Computed values

Formula	Space group	Case	measured	Theory	Remark	Mean electron effective mass [m_e]
KCaSnNbO$_{6}$	F$\bar{4}$3m, cubic	-	-	PBEsol	doubtful	1.54
ordered Ge$_{0.25}$Si$_{0.75}$	P3m1, trigonal	+1.5% equibiaxial strain in (0001)	-	LDA	doubtful: the gap is so narrow that the bands may be inverted	0.28
wurtzite gallium arsenide	P6$_{3}$mc, hexagonal	-0.75% [11$\bar{2}$0] uniaxial strain	unstrained GaAs (phase not stated): electron mass = 0.067 m_e (zone centre)	r²SCAN	-	0.06
NbVO5	Cm	+1.5% biaxial strain in the (001) plane	-	LAK	doubtful	2.57
ScPb$_{2}$SbO$_{6}$	P4/mmm, tetragonal	-3% [110] uniaxial strain	-	optB88-vdW	-	0.30
Ga$_{2}$AlAs$_{3}$	Cm, monoclinic	-	-	AM05	-	0.03
ordered In$_{0.5}$Al$_{0.5}$P	P3m1, trigonal	-	-	PBEsol	-	0.38
Zn$_{2}$GaAl$_{3}$O$_{8}$	Cm, monoclinic	-1.5% equibiaxial strain in (001)	-	PBEsol+D3(BJ)	-	0.29